{"compound": "CuZn3O4", "space_group": "Amm2", "method": "GGA-PBE", "N(E) within ~0.2 eV of E_F [states/eV per atom]": 0.388, "spin polarisation near the Fermi level [%]": -65.66, "maximum local spin moment [μ_B]": 0.553}
{"compound": "hexagonal AuMg4As3", "space_group": "P-6m2", "method": "revPBE", "N(E) within ~0.2 eV of E_F [states/eV per atom]": 0.288}
{"compound": "NiAs-type MoN", "system": "+3% uniaxial strain along [11-20]", "method": "WC", "N(E) within ~0.2 eV of E_F [states/eV per atom]": 0.475, "avg. Fermi velocity v_F [10⁵ m/s]": 6.785}
{"compound": "AgZr2", "space_group": "I4/mmm", "method": "GGA-PBE", "N(E) within ~0.2 eV of E_F [states/eV per atom]": 0.632, "avg. Fermi velocity v_F [10⁵ m/s]": 4.044}
{"compound": "orthorhombic BaY2MnO5", "space_group": "Immm", "system": "+1.6% uniaxial strain along [100]", "method": "GGA-PBE", "N(E) within ~0.2 eV of E_F [states/eV per atom]": 0.210, "spin polarisation near the Fermi level [%]": -41.37, "maximum local spin moment [μ_B]": 3.851}
{"compound": "tetragonal CoPtPd2Ni4", "space_group": "P4mm", "method": "LDA", "N(E) within ~0.2 eV of E_F [states/eV per atom]": 1.495, "spin polarisation near the Fermi level [%]": -59.39, "maximum local spin moment [μ_B]": 1.900}
{"compound": "CuInSn2", "space_group": "P-3m1", "method": "WC", "N(E) within ~0.2 eV of E_F [states/eV per atom]": 0.366, "avg. Fermi velocity v_F [10⁵ m/s]": 9.101}
{"compound": "monoclinic Ti2SiGe", "space_group": "C2/m", "system": "+1.2% biaxial strain in the (001) plane", "method": "GGA-PBE", "N(E) within ~0.2 eV of E_F [states/eV per atom]": 0.544, "total energy per atom referenced to zero strain [meV/atom]": 2.284, "avg. in-plane stress (+ = tension) [GPa]": 1.820}
{"compound": "orthorhombic PtNiAlAs", "space_group": "Pmn2_1", "method": "revPBE", "N(E) within ~0.2 eV of E_F [states/eV per atom]": 0.319}
{"compound": "rhombohedral VTiCN", "space_group": "R3m", "system": "+2% uniaxial strain along [1-100], other dimensions held", "method": "GGA-PBEsol", "N(E) within ~0.2 eV of E_F [states/eV per atom]": 0.429, "avg. Fermi velocity v_F [10⁵ m/s]": 4.270, "total energy per atom referenced to zero strain [meV/atom]": 6.277, "uniaxial stress σ (positive in tension) [GPa]": 10.92}
{"compound": "cubic WRu3", "space_group": "Pm-3m", "method": "GGA-PBE", "N(E) within ~0.2 eV of E_F [states/eV per atom]": 0.871, "avg. Fermi velocity v_F [10⁵ m/s]": 5.039, "polycrystalline shear modulus in the Voigt-Reuss-Hill approximation [GPa]": 169.8, "E_Hill [GPa]": 432.7, "elastic modulus C11 [GPa]": 465.0, "elastic modulus C12 [GPa]": 245.9}
{"compound": "trigonal VSe2", "space_group": "P-3m1", "method": "LDA (VWN)", "remark": "not the ground state", "N(E) within ~0.2 eV of E_F [states/eV per atom]": 0.788, "avg. Fermi velocity v_F [10⁵ m/s]": 3.118, "maximum local spin moment [μ_B]": 0.000}
{"compound": "Pb3Si5", "space_group": "Pmm2", "system": "on the lattice of Sn3Si5", "method": "GGA-PBEsol", "N(E) within ~0.2 eV of E_F [states/eV per atom]": 0.216}
{"compound": "orthorhombic Si2CGe", "space_group": "Pmn2_1", "system": "-2.25% biaxial strain in the (001) plane", "method": "GFN1-xTB (tight binding)", "N(E) within ~0.2 eV of E_F [states/eV per atom]": 0.082, "total energy per atom referenced to zero strain [meV/atom]": 9.759, "avg. in-plane stress (+ = tension) [GPa]": -4.368}
{"compound": "tetragonal Sr2HfRuO6", "space_group": "I4/m", "method": "GGA-PBEsol", "N(E) within ~0.2 eV of E_F [states/eV per atom]": 0.281, "spin polarisation near the Fermi level [%]": -95.23, "maximum local spin moment [μ_B]": 1.384}
{"compound": "tetragonal Ni6SbTe2", "space_group": "I4mm", "system": "+2% biaxial strain in the (110) plane", "method": "GGA-PBEsol", "N(E) within ~0.2 eV of E_F [states/eV per atom]": 0.718}
{"compound": "tetragonal Tl2Sn2H5Br", "space_group": "P4/mmm", "system": "at 1 GPa", "method": "WC", "remark": "doubtful", "N(E) within ~0.2 eV of E_F [states/eV per atom]": 0.107}
{"compound": "orthorhombic Li4SnSiAs4", "space_group": "Amm2", "system": "on the lattice of Li4SnSiP4", "method": "GGA-PBEsol", "N(E) within ~0.2 eV of E_F [states/eV per atom]": 0.215}
{"compound": "hexagonal ScTaN2", "space_group": "P6_3/mmc", "system": "+2.25% shear strain between [11-20] and [0001]", "method": "WC", "N(E) within ~0.2 eV of E_F [states/eV per atom]": 0.017}
{"compound": "cubic Zr3Sn", "space_group": "Fm-3m", "system": "+4.5% uniaxial strain along [111], other dimensions held", "method": "r²SCAN", "N(E) within ~0.2 eV of E_F [states/eV per atom]": 1.555, "avg. Fermi velocity v_F [10⁵ m/s]": 2.087, "total energy per atom referenced to zero strain [meV/atom]": 21.95, "uniaxial stress σ (positive in tension) [GPa]": 6.695}
{"compound": "Ti2GaAl", "space_group": "Cmmm", "system": "+1.5% biaxial strain in the (100) plane, other dimensions held", "method": "GGA-PBEsol", "N(E) within ~0.2 eV of E_F [states/eV per atom]": 0.848, "avg. Fermi velocity v_F [10⁵ m/s]": 3.224, "total energy per atom referenced to zero strain [meV/atom]": 5.077, "avg. in-plane stress (+ = tension) [GPa]": 4.159}
{"compound": "CoCuIn3", "space_group": "P3m1", "system": "+1% biaxial strain in the (11-20) plane", "method": "GGA-PBE", "N(E) within ~0.2 eV of E_F [states/eV per atom]": 0.419, "total energy per atom referenced to zero strain [meV/atom]": 1.544, "avg. in-plane stress (+ = tension) [GPa]": 1.413}
{"compound": "orthorhombic AuCuSn8", "space_group": "C222", "system": "+1.5% shear strain between [100] and [001]", "method": "r²SCAN", "remark": "doubtful", "N(E) within ~0.2 eV of E_F [states/eV per atom]": 0.414}
{"compound": "rock-salt InAs", "space_group": "Fm-3m", "method": "r²SCAN", "N(E) within ~0.2 eV of E_F [states/eV per atom]": 0.545, "avg. Fermi velocity v_F [10⁵ m/s]": 7.964}